DFT results

PET-MAD-S 1.6 (machine-learned potential) predicts that wurtzite-stannite Cu2CdGeS4 (space group Pmn21) (-1% biaxial strain in the (010) plane) has an E_strain of 1.388 meV/atom and a mean biaxial stress (tension positive) of -1.148 GPa. r2SCAN+D3(BJ) predicts that ThSi2-type YSi2 (+3.6% biaxial strain in the (001) plane) (remark: doubtful) has an E_strain of 4.697 meV/atom.